With DFT-LDA, we obtain for polar orthorhombic (Pca21) HfO2 with Y on 12.5% of the cation sites and compensating vacancies on 3.12% of the O sites ((001) film at 0% biaxial strain, one quasi-random Hf28Y4O62 cell, single domain, axis 1 the long one and 3 along the polarization as counted from fluorite) (remark: not checked against measurements) an elastic modulus C44 of 77 GPa, an elastic modulus C55 of 67 GPa and an elastic modulus C66 of 106 GPa.
With r²SCAN+rVV10, we obtain for polar orthorhombic (Pca21) Hf0.5Zr0.5O2 with Y on 12.5% of the cation sites and compensating vacancies on 3.12% of the O sites ((001) film at 0% biaxial strain, one quasi-random Hf14Zr14Y4O62 cell, single domain, axis 1 the long one and 3 along the polarization as counted from fluorite) (remark: not checked against measurements) an elastic modulus C44 of 76 GPa, an elastic modulus C55 of 64 GPa and an elastic modulus C66 of 101 GPa.
With r²SCAN, we obtain for titanium-doped ZrO2 in the polar Pca2_1 phase, Ti on 6.25% of cation sites ((111) film at +2% biaxial strain, one quasi-random Zr30Ti2O64 cell, single domain, axis 1 the long one and 3 along the polarization as counted from fluorite) (remark: not checked against measurements) an elastic modulus C44 of 74 GPa, an elastic modulus C55 of 36 GPa and an elastic modulus C66 of 86 GPa.
Calculations on polar orthorhombic (Pca21) Hf0.5Zr0.5O2 with N on 1.56% of the anion sites and F on 1.56% of the anion sites (stress-free, one quasi-random Hf16Zr16O62NF cell, single domain, axis 1 the long one and 3 along the polarization as counted from fluorite) with GGA-PBEsol (remark: not checked against measurements) yield an elastic modulus C44 of 85 GPa, an elastic modulus C55 of 87 GPa and an elastic modulus C66 of 125 GPa.